Simulation summary

berlinite AlPO4, window: 150 550 | HSE | Raman scattering efficiency of the strongest peak in the 150–550 cm⁻¹ range (HSE06): 15.9 10⁻⁹ per cm and steradian | HSE06 differential Raman cross section per unit volume summed over all non-LO lines between 150 and 550 cm⁻¹: 44.3 10⁻⁹ per cm and steradian | HSE06 peak area of the strongest Raman mode in the 150–550 cm⁻¹ region, normalized to the area of the entire spectrum: 25 % | highest zone-centre vibrational wavenumber from HSE06, excluding the LO shift: 1252 cm^-1